DFT results

When zirconium on the titanium site (site 4 of 4) in HfTi7N8 (C2/m) (on 1 of 21 sublattice sites) is calculated with r2SCAN+SOC (remark: doubtful: it includes the strain energy of another functional's geometry), the substitutional energy is 0.4 eV. When selenium on the tellurium site (site 3 of 3) in La6GeTe5 (C2/m) (on 1 of 15 sublattice sites) is calculated with r2SCAN+SOC (remark: doubtful: it includes the strain energy of another functional's geometry), the substitutional energy is -0.6 eV. When Au substituting for Te (site 3 of 3) in alpha-As2Te3 (C2/m) (1 in 18) is calculated with PET-OMat-S (machine-learned potential) (remark: doubtful: it includes the strain energy of another functional's geometry), the substitutional energy is 0.8 eV. We ran MACE-MPA-0 (machine-learned potential) on cobalt on the ruthenium site in MnRuNiAl (F-43m) (on 1 of 8 sublattice sites) and found that its substitutional energy is 0.0 eV. We ran PET-OMat-S (machine-learned potential) on palladium on the ruthenium site in La4RuZn2 (C2/m) (on 1 of 4 sublattice sites) and found that its substitutional energy is -0.7 eV. We ran DFT (LDA) on tin on the aluminum site (5-fold site) in BaAuAl6 (P4/mmm) (on 1 of 24 sublattice sites) (remark: doubtful: it includes the strain energy of another functional's geometry) and found that its substitutional energy is -0.2 eV. When nitrogen on the carbon site in Fe2CoGaC (P2/m) (on 1 of 6 sublattice sites) is calculated with GAM (remark: doubtful: it includes the strain energy of another functional's geometry), the substitutional energy is -0.3 eV. When Pb substituting for Sb in Sc6SbS4 (P21/m) (1 in 4) is calculated with DFT-r2SCAN, the substitutional energy is 1.0 eV.